* amorphous In-Ga-Zn oxide (In:Ga:Zn = 2:1:2), O atom (of a hydroxyl; neighbours Zn at 1.97 Å (which has 4 O), In at 2.10 Å (5 O); H at 0.974 Å; 0.97 Å from the defect) at an O vacancy holding two H (charge +2; as one H on metal and a hydroxyl; the missing O was bonded to 3 In and 1 Zn; nearest metals Zn at 1.9 Å, In at 2.1 Å, In at 2.2 Å, Ga at 3.7 Å and In at 3.8 Å): LAK ΔSCF on r2SCAN geometries (remark: a learned potential made the glass; without the cell's charged background, about 0.2 eV higher per unit of positive charge) EB(O 1s) − ⟨EB(O 1s, defect-free film)⟩ 2.04 eV
* GaN(10-10), with one NH2 on each top Ga and one H on each top N, O atom (bonded to N of the surface) of reacted O3 (split into H2NO (with NH2 from the slab, with no bond to the surface) and O2 (on Ga)), coverage 1.01 per nm²: HSE06 ΔSCF on r2SCAN+rVV10 geometries (remark: not checked against measurements; other products may be lower; less sure, as electrons probably drifted into a level that the hole pulls down) O 1s BE shift (reference: O attached to O in O3 vapor) -4.52 eV
* amorphous In-Ga-Zn oxide (In:Ga:Zn = 1:3:6), O atom (neighbours Ga at 1.86 Å (which has 4 O), Zn at 1.99 Å (4 O), Zn at 2.02 Å (3 O), Zn at 2.03 Å (5 O); 2.54 Å from the defect) at an O vacancy holding one H (charge +1; as H on metal; the missing O was bonded to 1 In, 1 Ga and 2 Zn; nearest metals Zn at 1.9 Å, Zn at 2.0 Å, Ga at 2.4 Å, In at 2.4 Å and Zn at 2.9 Å): LAK ΔSCF on r2SCAN geometries (remark: not checked against measurements; a learned potential made the glass; without the cell's charged background, about 0.2 eV higher per unit of positive charge) EB(O 1s) − ⟨EB(O 1s, defect-free film)⟩ 0.71 eV
* junction of amorphous HfO2 and amorphous SiO2 between TiN(001) slabs with its oxygen content raised by 1.7 atoms per square nanometer, O atom (bonded to 3 Hf at 2.07 to 2.45 Å and 1 Ti at 2.10 Å; 3.3 Å from the defect's centre; 2.0 Å into the amorphous HfO2 from the electrode's outer plane) at interstitial H (4.0 Å into the amorphous HfO2 from the electrode's outer plane) in a stack: r2SCAN ΔSCF (remark: atoms' shifts narrowly missed their lab check; one small model of the interface; the stack has a lower, rebuilt form; includes a wider rearrangement of the stack; the shift's zero is unsure by a few tenths of an eV) O 1s XPS peak shift toward higher binding energy relative to the mean line of defect-free a-HfO2 at 3–5.5 Å from the metal -0.32 eV
* low-density amorphous InGaZnO4 (5.53 g/cm³), O atom (of those within 4 Å) whose 1s level changes most at an O vacancy holding one H (charge -1; with two electrons trapped on metals): HSE06 ΔSCF on r2SCAN geometries (remark: not checked against measurements; a learned potential made the glass; without the cell's charged background, about 0.2 eV higher per unit of positive charge; some sites may ionize in a larger cell; some sites aren't minima in HSE06; some sites include a lasting rearrangement of the glass; most sites are probably less stable than at charge +1) site-averaged O 1s CLS (29 sites, site BE minus mean O BE in the defect-free film) -0.32 eV, minimum ΔEB(O 1s) over 29 sites, referenced to the mean for O in the defect-free film -1.30 eV, ΔBE(O 1s) relative to the O mean in the defect-free film (max of 29 sites) 0.94 eV, O 1s core-level binding energy shift relative to the O average in the defect-free film, averaged over the 3 sites bonded to 2 In and 2 Zn -0.58 eV
* amorphous HfO2 between Ti3AlC(001) electrodes, O atom (bonded to 4 Hf at 2.03 to 2.81 Å; 3.4 Å from the defect's centre; 4.5 Å into the amorphous HfO2 from the electrode's outer plane) at N on O's site (1.6 Å into the amorphous HfO2 from the electrode's outer plane) in a stack: LAK ΔSCF on r2SCAN geometries (remark: atoms' shifts narrowly missed their lab check; one small model of the interface; the stack's own moments are left out; the shift's zero is unsure by a few tenths of an eV) O 1s XPS peak shift toward higher binding energy relative to the mean line of defect-free a-HfO2 at 3–5.5 Å from the metal -0.52 eV
* amorphous SiO2 terminated with 2.1 OSiMe3 and 2.1 OH per nm², O atom (in O3; bonded to 2 O) of reacted O3 (turned into CH3O3 (with CH3 from the slab, on Si)), adsorbed at a surface density of 0.69 × 10¹⁴ per cm²: r2SCAN ΔSCF on r2SCAN+rVV10 geometries (remark: not checked against measurements; one small patch, and a learned potential made the glass; the surface is metastable, as it has a lower form; other products may be lower; less sure, as electrons probably drifted into a level that the hole pulls down) O 1s core-level shift relative to O bonded to 2 O in gas-phase O3 -7.67 eV, screening (final-state) part of the O 1s binding-energy shift vs. O bonded to 2 O in O3(g) -2.27 eV
* amorphous Al2O3/amorphous In3GaZn2O8 heterostructure, O atom (bonded to 1 Al at 1.87 Å, 1 Zn at 1.93 Å and 1 In at 2.11 Å; 2.1 Å from the defect's centre; 0.6 Å into the amorphous In3GaZn2O8 from the interface) at an In vacancy with added H (charge +1; spin moment 1 μB; 1.6 Å into the amorphous In3GaZn2O8 from the interface) in a stack: r2SCAN ΔSCF on HSE06 geometries (remark: atoms' shifts narrowly missed their lab check; one small model of the interface; the mean of any spin-split line; the passivant doesn't stay bonded at the defect) O 1s BE shift vs. the same atom without the defect -0.24 eV